Computed values

When substitutional Al on the Ge site (site 2 of 7) in SnGe6 (Imm2) (1/24 substitution) is calculated with r2SCAN, the substitution energy is 0.12 eV.